Simulation summary

We ran DFT-HSE06 on an O vacancy in amorphous InGaZnO4 of low density (5.53 g/cm³) (168-atom sample no. 7, Fermi level at the conduction band minimum, against ½O2) (remark: a learned potential made the glass; not checked against measurements; corrected for the glass's own relaxation) and found that its formation energy at the most stable site (charge 0) is 2.36 eV.